compound; symmetry; system; theory; result
MoTe2; -; 2D sheet; PBE; mean in-plane Young's modulus of the sheet 76.49 N/m
TiNbCu2; P4mm; -; PBEsol; "density of states within about 0.2 eV of the Fermi level 0.544 states/eV per atom; mean Fermi velocity 3.518 10⁵ m/s"